First-principles data

Calculations on VTaN2 (Amm2, no. 38) with r²SCAN yield a volume of 9.8 Å³ per atom.
With PBEsol, we obtain for the (0001) SnInAu surface (R-3m, no. 166) (15.3 Å thick layer) a surface energy of 0.49 J/m².